Simulation summary

Ba2CaTi3O9 (Amm2), -0.75% biaxial strain in the (001) plane; DFT (PBE); electron effective mass: 0.80 m_e
LiBiO3 (R-3c); DFT (PBE); electron effective mass: 0.54 m_e
Pb2NiWO6 (Fm-3m), -1% uniaxial strain along [001]; r2SCAN meta-GGA; electron effective mass: 2.15 m_e
SnGeSi2O8 (Pm); DFT (PBEsol); electron effective mass: 0.33 m_e
Pb3HfTi2O9 (Pm); r2SCAN meta-GGA (remark: doubtful); electron effective mass: 1.15 m_e
InSe, nanosheet, -0.75% biaxial strain in its plane; MS2; electron effective mass: 0.21 m_e
Mg3Al2O6 (R3m); r²SCAN+D4; electron effective mass: 0.37 m_e
SrBaH4 (P4/mmm); AM05; electron effective mass: 0.44 m_e
ScAl3O6 (P-3m1), at 8 GPa; DFT-LDA; electron effective mass: 1.83 m_e
MnLa2Se2Te2, nanosheet; DFT (PBE); electron effective mass: 0.69 m_e
V2O5 (Pbam), at 10 GPa; PW91 (remark: doubtful); electron effective mass: 0.84 m_e
SnSi5C6 (P3m1), +2.25% biaxial strain in the (0001) plane, other dimensions held; DFT (PBE); electron effective mass: 0.40 m_e
GeSi13 (R3m); PBE+D2; electron effective mass: 0.27 m_e
Al4P2AsSb (Cm); SCAN (remark: doubtful); electron effective mass: 0.33 m_e
YAl3O6 (C2/m); DFT (PBE); electron effective mass: 0.39 m_e
W3MoSe7Te (Cm), +1.12% shear strain between [001] and [010]; rVV10 (remark: doubtful: the k-points may have missed a band edge, or a crossing of bands); electron effective mass: 0.60 m_e
ZrPtS4 (P2/m), -4.5% uniaxial strain along [010]; DFT (PBEsol) (remark: doubtful); electron effective mass: 0.33 m_e
monoclinic HfO2 (P21/c), -1% biaxial strain in the (100) plane; DFT (PBE); electron effective mass: 1.52 m_e
SrSnO3 (Imma); DFT (PBEsol); electron effective mass: 0.35 m_e
MgZn2Te3 (P3m1); PBEsol+D3(BJ); electron effective mass: 0.10 m_e
LiCrS2 (C2/m); DFT (PBEsol) (remark: doubtful); electron effective mass: 0.67 m_e
BaMg2P2 (P-3m1), +2.25% biaxial strain in the (0001) plane; DFT (PBEsol); electron effective mass: 0.38 m_e
zinc-blende GaAs (F-43m), +1% biaxial strain in the (110) plane; PW91 (remark: doubtful: the gap is so narrow that the bands may be inverted); electron effective mass: 0.02 m_e [experiment: unstrained GaAs (cubic, F-43m): electron mass 0.067 m_e (300 K)]
Zn3SiO5 (P4/nmm), +1% biaxial strain in the (001) plane; DFT (PBE); electron effective mass: 0.27 m_e